Formula	Symmetry	Functional	Volume [Å³ per atom]
W4Be2C5	R-3m	DFT (r2SCAN)	9.3
CrMoO3	R-3	r2SCAN+U	10.8